DFT results

compound; space group; system; method; remark; theoretical strength in shear τth (first local maximum of the Cauchy stress) [GPa]
AlN; P63mc; hexagonal wurtzite, shear plane (11-22), shear direction [-1-123], cell otherwise free to deform; DFT-PBEsol; the same calculation in r2SCAN missed its lab check; 19.0